Calculated properties

InGaZnO4 in the amorphous state, Zn atom (bonded to 5 O at 1.97 to 2.20 Å) (the higher in coupling of 2 such), defect-free, quenched sample 7 / DFT-r2SCAN (remark: such values missed their lab check; a learned potential made the glass) / C_Q(⁶⁷Zn): 24.7 MHz / asymmetry parameter η of the electric field gradient tensor: 0.06